Computed values

ZnO:Na,Si ([Na] = 10^15.9 cm⁻³, [Si] = 10^16 cm⁻³) grown at 900 °C with anion share 1 by VASP (PBEsol) → Fermi level EF at room temperature 0.420 eV, acceptor ionization energy 0.234 eV, log₁₀ of the solute saturation concentration in cm⁻³ 17.31, supersaturation Δμ 0.477 eV
c-GaN with 10^16.5 cm⁻³ of Mg incorporated during growth (650 °C, anion share 1, 10^0 bar hydrogen) and a subsequent anneal at 650 °C by our DFT code (r²SCAN) (remark: hydrogen from H2 or its compound with the anion, whichever gives it the lower chemical potential) → Fermi level EF at room temperature 0.211 eV, acceptor ionization energy 0.127 eV